Hf6GaAs2 in P-62m, #189 was studied in r2SCAN, where its number of 4s electrons per arsenic atom in filled states equals 1.5, its occupied As 4s band center relative to the Fermi level equals -12.18 eV, its number of 4p electrons per arsenic atom in filled states equals 3.7 and its occupied As 4p band center relative to the Fermi level equals -4.32 eV. NaAuPo in Pnma, #62 was studied in r2SCAN+rVV10, where its number of 5d electrons per gold atom in filled states equals 9.7, its normalized first moment of the occupied Au 5d projected density of states about the VBM equals -3.60 eV, its number of 6p electrons per polonium atom in filled states equals 4.7 and its normalized first moment of the occupied Po 6p projected density of states about the VBM equals -1.92 eV. Within r2SCAN+U shifted to the HSE06 gap, BaSr2CoF8 in P2/m, #10 is found to have a long-wavelength refractive index of 1.51, an electronic part of the relative permittivity (ε_el) of 2.28, a real part of the complex refractive index at 589 nm of 1.52, a long-wavelength birefringence of 0.015, a double refraction for 589 nm light of 0.016 and an Abbe value of 85. PdPt7Ge2Bi2 in I4/mmm, #139 was studied in r2SCAN, where its formation enthalpy equals -0.25 eV/atom. LiBiPd2O4 in P4/nmm, #129 was studied in HSE06, where its calculated smallest direct gap equals 2.19 eV, its calculated electronic band gap E_g with SOC included equals 1.65 eV and its calculated direct band gap with SOC equals 2.19 eV. Within r2SCAN shifted to the HSE06 gap, Ca2WO5 in C2, #5 is found to have a long-wavelength refractive index of 1.89, an electronic part of the relative permittivity (ε_el) of 3.58, a real part of the complex refractive index at 589 nm of 1.93, a long-wavelength birefringence of 0.103, a double refraction for 589 nm light of 0.116 and an Abbe value of 32. Within r2SCAN, NaLaCo4P4 in P4/mmm is found to have a number of 5d electrons per lanthanum atom in filled states of 2.2, an occupied La 5d band center relative to the Fermi level of -3.05 eV, a number of 4f electrons per lanthanum atom in filled states of 0.2, an occupied La 4f band center relative to the Fermi level of -1.87 eV, a number of 3d electrons per cobalt atom in filled states of 8.0 and an occupied Co 3d band center relative to the Fermi level of -2.26 eV. Within r2SCAN, Mg3NiAl3Ge2 in P-62m, #189 is found to have a ρλ along the worst axis of 31.8 ×10⁻¹⁶ Ω m².